Computed values

Within RPBE, an ordered alloy with Y on 1 of 6 Al sites in AlN [P63mc] (wurtzite structure, neutral Al5YN6 cell of symmetry P31m, in tension along [0001], other stresses relaxed) is found to have a true stress σ at a tensile strain of 13.6% of 27.2 GPa and a true stress σ at a tensile strain of 15% of 26.4 GPa.